LDA on r²SCAN+rVV10 geometries gives an M-phase (P21/c) Hf0.5Zr0.5O2 (-111) film with 3 layers of metal ions and vacuum on both sides (alternating Hf and Zr planes, 4 H2O adsorbed per 44 Å² cell on each surface) (remark: not checked against measurements) an energy relative to the bulk monoclinic (P21/c) phase and free H2O at 0 K of -380.3 meV per cation. r²SCAN on r²SCAN+rVV10 geometries predicts that an M-phase (P21/c) HfO2 (110) film with 8 layers of metal ions and vacuum on both sides (3 H2O adsorbed on each surface per 38 Å² cell) (remark: not checked against measurements) has an energy relative to the bulk monoclinic (P21/c) phase and free H2O at 0 K of -96.1 meV per cation. r²SCAN on r²SCAN+rVV10 geometries gives an unsupported 6-cation-layer ZrO2 (110) slab cleaved from the tetragonal P42/nmc phase (planes indexed using lattice constants 3.6, 3.6, 5.2 Å, after adsorption of 2 H2O on each face of the 26 Å² cell) (remark: not checked against measurements) an energy relative to the bulk monoclinic (P21/c) phase and free H2O at 0 K of 9.4 meV per cation and an energy of the crystal that it was cut from relative to the bulk monoclinic (P21/c) phase of 79.8 meV per cation.